Calculated properties

Within Slack's formula on r2SCAN's elastic constants, zinc-blende ZnS in F-43m is found to have a lattice thermal conductivity estimated with the Slack equation at 300 K of 12.7 W m⁻¹ K⁻¹. In experiments on it, the thermal conductivity is 0.27 W/(cm K) (cubic, 300 K). Within Slack's formula on r2SCAN's elastic constants, chalcopyrite-type zinc germanium diphosphide is found to have a lattice thermal conductivity estimated with the Slack equation at 300 K of 15.6 W m⁻¹ K⁻¹. Experiment gives it a thermal conductivity of 0.35 W/(cm K), or 35 W/(m K) (chalcopyrite, single crystal). Gd4Au2O9 in Pbcn was studied in Slack's formula on r2SCAN+U's elastic constants, where its lattice thermal conductivity estimated with the Slack equation at 300 K equals 1.58 W m⁻¹ K⁻¹. Within Slack's formula on r2SCAN's elastic constants, MgBe2Te3 in Cmc21 is found to have a lattice thermal conductivity estimated with the Slack equation at 300 K of 3.3 W m⁻¹ K⁻¹. Within Slack's formula on r2SCAN's elastic constants, Ca2Ni3O8 in C2/m is found to have a lattice thermal conductivity estimated with the Slack equation at 300 K of 5.6 W m⁻¹ K⁻¹. SiTeS in P21/c was studied in Slack's formula on r2SCAN's elastic constants, where its lattice thermal conductivity estimated with the Slack equation at 300 K equals 0.2 W m⁻¹ K⁻¹. Within Slack's formula on r2SCAN+U's elastic constants, SrNi4O8 in R-3m is found to have a lattice thermal conductivity estimated with the Slack equation at 300 K of 5.5 W m⁻¹ K⁻¹. pyrite-type zinc diselenide was studied in Slack's formula on r2SCAN's elastic constants, where its lattice thermal conductivity estimated with the Slack equation at 300 K equals 2.5 W m⁻¹ K⁻¹. Within Slack's formula on r2SCAN+rVV10's elastic constants, Sr2P2Se6 in P21/c is found to have a lattice thermal conductivity estimated with the Slack equation at 300 K of 0.965 W m⁻¹ K⁻¹. corundum-type lutetium sesquisulfide was studied in Slack's formula on r2SCAN's elastic constants, where its lattice thermal conductivity estimated with the Slack equation at 300 K equals 3.3 W m⁻¹ K⁻¹. Within Slack's formula on r2SCAN's elastic constants, Gd2HgO4 in P-3m1 is found to have a lattice thermal conductivity estimated with the Slack equation at 300 K of 0.3 W m⁻¹ K⁻¹. antifluorite dimagnesium silicide was studied in Slack's formula on r2SCAN's elastic constants, where its lattice thermal conductivity estimated with the Slack equation at 300 K equals 61.8 W m⁻¹ K⁻¹. Experimentally, Mg2Si (Fm-3m) has a thermal conductivity of 7.78 W/(m K) (300 K).